DFT results

Within DFT (LDA), a neutral In vacancy in In2GaAlN4 (Amm2) (32-atom cell) is found to have a total spin magnetic moment of the cell of 3 Bohr magnetons and a maximum spin magnetic moment on a single atom of 0.777 Bohr magnetons.

Within DFT-r2SCAN, Zn substituting for In in wolframite InTaO4 (P2/c) (1 in 4) is found to have a total spin magnetic moment of the cell of 1 Bohr magnetons and a maximum spin magnetic moment on a single atom of 0.123 Bohr magnetons.

The neutral phosphorus vacancy (VP) (site 1 of 3) in Ga₆N₂P₃As (P3m1) (supercell size: 36 atoms) was studied in DFT-r2SCAN (remark: doubtful: the moment doesn't fit the electron count, so bands are partly filled on this k-mesh), where its total spin magnetic moment of the cell equals 1.125 Bohr magnetons and its maximum spin magnetic moment on a single atom equals 0.202 Bohr magnetons.

Within DFT-HSE06, a neutral Mn-on-Sb antisite (4-fold site) in YbMnSb2 (P4/nmm) (32-atom cell) (remark: 4f levels left out) is found to have a total spin magnetic moment of the cell of 4 Bohr magnetons, a maximum spin magnetic moment on a single atom of 4.068 Bohr magnetons and a calculated gap between the highest occupied and lowest unoccupied levels of 0.000 eV.

Silver at the tantalum position (AgTa) in trirutile-type Ta₂NiO₆ (1/8 substitution) was studied in DFT-r2SCAN, where its total spin magnetic moment of the cell equals 7.999 Bohr magnetons and its maximum spin magnetic moment on a single atom equals 1.731 Bohr magnetons.

The neutral aluminum vacancy (VAl) (site 5 of 5) in Al₅Ga₂P₅As₂ (Cm) (supercell size: 28 atoms) was studied in DFT (LDA) (remark: doubtful), where its total spin magnetic moment of the cell equals 0.175 Bohr magnetons and its maximum spin magnetic moment on a single atom equals 0.045 Bohr magnetons.

A neutral N vacancy (site 1 of 2) in GeNO2 (Pm) (32-atom cell) was studied in r2SCAN+D3(BJ), where its total spin magnetic moment of the cell equals 3 Bohr magnetons.

Silver at the rhodium position (Ag_Rh) in GaRh₂V (I4/mmm) (1/16 substitution) was studied in DFT-r2SCAN (remark: doubtful), where its total spin magnetic moment of the cell equals 7.246 Bohr magnetons.

Within MVS, the neutral bromine vacancy (VBr) (site 2 of 2) in Sr₂NaKBr₆ (R3) (supercell size: 30 atoms) is found to have a total spin magnetic moment of the cell of 1.012 Bohr magnetons and a maximum spin magnetic moment on a single atom of 0.039 Bohr magnetons.

Within DFT-r2SCAN, the neutral phosphorus vacancy (VP) (next to 3 Al and 1 In) in AlInPSb (R3m) (supercell size: 32 atoms) (remark: doubtful: the moment doesn't fit the electron count, so bands are partly filled on this k-mesh) is found to have a total spin magnetic moment of the cell of 0.774 Bohr magnetons and a maximum spin magnetic moment on a single atom of 0.118 Bohr magnetons.

Vanadium at the copper position in rhombohedral β-CuCNS (with 6.25% vanadium) was studied in LDA+U, where its total spin magnetic moment of the cell equals 4.002 Bohr magnetons and its maximum spin magnetic moment on a single atom equals 2.845 Bohr magnetons.

Within DFT (LDA), the neutral gallium vacancy (VGa) in Ga₂BaB₂O₇ (Cmcm) (supercell size: 24 atoms) is found to have a total spin magnetic moment of the cell of 3 Bohr magnetons and a maximum spin magnetic moment on a single atom of 0.587 Bohr magnetons.

Within r2SCAN+D3(BJ)-ATM, the neutral indium vacancy (VIn) (site 6 of 6) in Al₂In₆P₅Sb₃ (Pm) (supercell size: 32 atoms) (remark: doubtful: the moment doesn't fit the electron count, so bands are partly filled on this k-mesh) is found to have a total spin magnetic moment of the cell of 1.222 Bohr magnetons and a maximum spin magnetic moment on a single atom of 0.309 Bohr magnetons.

Within SCAN+rVV10, the neutral oxygen vacancy (VO) (site 1 of 2) in PbCr₂Tl₂O₈ (R-3m) (supercell size: 26 atoms) is found to have a total spin magnetic moment of the cell of 2 Bohr magnetons and a maximum spin magnetic moment on a single atom of 1.993 Bohr magnetons.

Within DFT-HSE06, the neutral silicon vacancy (VSi) (site 1 of 5) in GeSi₅ (Cc) (supercell size: 72 atoms) (remark: doubtful: a hybrid seldom loses a moment, so this one has probably kept a false state from its start) is found to have a total spin magnetic moment of the cell of 0.000 Bohr magnetons and a maximum spin magnetic moment on a single atom of 0.224 Bohr magnetons.

Within DFT-r2SCAN, a neutral In vacancy (site 2 of 2) in In3AlP4 (I-42m) (32-atom cell) (remark: doubtful) is found to have a total spin magnetic moment of the cell of 0.185 Bohr magnetons and a maximum spin magnetic moment on a single atom of 0.020 Bohr magnetons.

The neutral aluminum vacancy (VAl) (site 3 of 3) in Al₃InSc₃N₇ (Cm) (supercell size: 42 atoms) was studied in r2SCAN+D3(BJ) (remark: doubtful: the moment doesn't fit the electron count, so bands are partly filled on this k-mesh), where its total spin magnetic moment of the cell equals 2.526 Bohr magnetons and its maximum spin magnetic moment on a single atom equals 0.389 Bohr magnetons.

Within DFT (LDA), rhodium at the calcium position (RhCa) in orthorhombic ZrCaO₃ (1/8 substitution) is found to have a total spin magnetic moment of the cell of 3 Bohr magnetons and a maximum spin magnetic moment on a single atom of 2.166 Bohr magnetons.

The neutral antimony vacancy (VSb) (site 2 of 3) in B₆P₂AsSb₃ (P3m1) (supercell size: 48 atoms) was studied in DFT-r2SCAN, where its total spin magnetic moment of the cell equals 1 Bohr magnetons and its maximum spin magnetic moment on a single atom equals 0.380 Bohr magnetons.

Within MS1, neutral fluorine in an interstitial position (Fᵢ) in WZn₂MnO₆ (R3) (supercell size: 40 atoms) (remark: not the ground state) is found to have a total spin magnetic moment of the cell of 19 Bohr magnetons and a maximum spin magnetic moment on a single atom of 4.516 Bohr magnetons.

The neutral cesium vacancy (VCs) (site 3 of 3) in Pb₂Cd₂RbCs₃ (Pm) (supercell size: 32 atoms) was studied in DFT (LDA) (remark: doubtful), where its total spin magnetic moment of the cell equals 0.202 Bohr magnetons and its maximum spin magnetic moment on a single atom equals 0.044 Bohr magnetons.

Ga substituting for Fe (site 1 of 6) in Fe11Co (P-6m2) (9.09% Ga) was studied in DFT-PBEsol (remark: doubtful), where its total spin magnetic moment of the cell equals 1.303 Bohr magnetons.

Copper at the zinc position (CuZn) (next to 4 S) in ZnCdSSe (P-4m2) (1/8 substitution) was studied in DFT-PBEsol (remark: doubtful: the moment doesn't fit the electron count, so bands are partly filled on this k-mesh), where its total spin magnetic moment of the cell equals 0.849 Bohr magnetons and its maximum spin magnetic moment on a single atom equals 0.248 Bohr magnetons.

Mg substituting for V in paramontroseite VO2 (Pnma) (1 in 8) was studied in HISS, where its total spin magnetic moment of the cell equals 5 Bohr magnetons and its maximum spin magnetic moment on a single atom equals 0.870 Bohr magnetons.